With rVV10, we obtain for Ti substituting for In in Bi2Te3-type In2Te3 [R-3m] (1 in 14) a substitution energy of -0.87 eV.
Calculations on Hf substituting for Ta (site 1 of 2) in TiTaC [R3m] (1 in 8) with AM05 yield a density of states within about 0.4 eV of the Fermi level of 0.648 states/eV per atom.
Calculations on V_Ir^× (site 1 of 3) in Ta3Ir5 [Cmmm] (32 atoms per supercell) with HISS yield a density of states within about 0.4 eV of the Fermi level of 0.357 states/eV per atom.
With MACE-MPA-0 (machine-learned potential), we obtain for Li2PdZnO4 [P2/m] a bulk modulus of 96 GPa.
With r2SCAN, we obtain for ErCoC [P42/mmc] (remark: doubtful) a volume of 14.7 Å³/atom.
With rigid-ion Morse (force field), we obtain for SrCoGe2O6 [C2/c] a shear modulus (Hill average) of 39.20 GPa, a Young's modulus (Hill average) of 101.9 GPa, a Poisson's ratio (Hill average) of 0.299, a longitudinal speed of sound in a polycrystal of 5.277 km/s, a transverse speed of sound in a polycrystal of 2.824 km/s and an elastic Debye temperature of 398.3 K.
With PBEsol+U, we obtain for K2CuO2 [I4/mmm] a density of states within about 0.2 eV of the Fermi level of 0.796 states/eV per atom, a spin polarisation near the Fermi level of -100 % and a largest spin moment on one atom of 0.321 μB.
Calculations on Co6BSiGe [P-6] with PBEsol+DMFT yield a largest lasting moment of a d shell in the paramagnet of 0.433 μB, a largest instantaneous moment of a d shell of 1.458 μB and a mass enhancement of the quasiparticles of 1.731.
Calculations on the (110) surface of In2SbTe [P4/mmm] (9.1 Å film) with MS-B86bl (remark: doubtful) yield a work function of 4.21 eV.
Calculations on a (10-10) surface slab of Ta2Co3Sn (≈13-Å-thick layer, indices in the ordered crystal's lattice basis) with PBEsol yield a work function of 4.51 eV.
With rMGGAC, we obtain for the (11-20) surface of RhPd [P3m1] (9.5 Å film) a work function of 4.62 eV.
Calculations on B_C in Mo5Ge3C [P63/mcm] (1-in-4 replacement) with r2SCAN+SOC yield a density of states within about 0.4 eV of the Fermi level of 0.705 states/eV per atom.